Simulation summary

formula  space group  system  theory  remark  net spin magnetic moment per cell [Bohr magnetons]  largest on-site spin moment [Bohr magnetons]
V2SrO6  C2/m  Y-for-Sr substitution, on 1 of 6 sublattice sites  DFT-PBEsol  doubtful: the moment doesn't fit the electron count, so bands are partly filled on this k-mesh  0.710  0.087